Computed values

formula  space group  case  method  softest optical mode frequency at q = 0 (negative if unstable) [cm⁻¹]
CuPt-ordered In0.5Ga0.5P  R3m, #160  +1% [0001] uniaxial strain  PET-OMat-S (machine-learned potential)  59.10
CdKSb  P4/nmm, #129  +1% equibiaxial strain in (001)  PET-OMat-S (machine-learned potential)  41.86